Computed values

Crystal & Space group & System & Functional & Remark & Result \\
\hline
Ir₅CoAl₆ & Cmmm & - & DFT (LDA) & - & electronic density of states near the Fermi level (within about 0.4 eV) 0.293 states/eV per atom; spin polarisation of the electronic states near the Fermi level 4.04 %; largest atomic spin magnetic moment 0.133 μB \\
ReAg₂Cl₆ & R-3 & V_{Re}⁰ center, periodic cell with 36 atoms & r²SCAN+rVV10 & not the ground state & total spin moment ms of the cell 5 μB; largest atomic spin magnetic moment 1.353 μB \\